Formula, Symmetry, Case, Method, Calculated band gap [eV], expt.
CoPt2NiSi2, R3m, -, SCAN, 0.00, -
BaPtSi3, I4mm, -, PBEsol, 0.00, "band gap = 0 eV (BaNiSn3 type, a metal, no gap)"
ordered Cd0.5Zn0.5SnO2, Pmm2, at 6 GPa, r2SCAN+rVV10, 0.00, -
ordered CdSe0.75Te0.25, P3m1, uniaxial [0001] strain of +3%, LDA, 0.00, -
ordered CuCl0.5I0.5, Amm2, -, PW91, 0.00, -
Mn2SnTiO6, R3, -, mBJ, 1.95, -
cubic perovskite SrTiO3, -, -, PBEsol0, 3.94, band gap = 3.22 eV
ordered ZrAs1.25P0.75, Pm, shear strain of +2.25% between the [010] and [100] directions, PBEsol, 0.00, -